DFT results

## alpha-quartz silica, interstitial Cu atom paired with Si-site C (Cuᵢ–C_Si), charge 0, spin 1/2, about C2 symmetry, nucleus: Cu with 2 O at 1.78 Å and 1 C at 1.91 Å, part of the defect and with the most spin
r2SCAN on HSE06 geometries results
remark: transition-metal guests' couplings missed their lab check; the orbital term is left out, and may be large
⁶³Cu anisotropic HFCC T with A∥ = A_iso + 2T: -212 MHz